Cu3Cr (space group Pmmn), +2% biaxial strain in the (001) plane, other dimensions held by DFT (r2SCAN) => net magnetization 0.0 Bohr magnetons per atom
CoRhAs2 (space group P21/m) by DFT-LDA => DOS within ~0.2 eV of E_F 0.644 states/eV per atom
Cu3NO3Se (space group R3c) by DFT (PBEsol) => electron effective mass 0.90 m_e
LiInO2 (lithium indium oxide) (space group R-3m) by DFT (PBEsol) (remark: doubtful) => hole effective mass (harmonic mean over directions) 1.774 m_e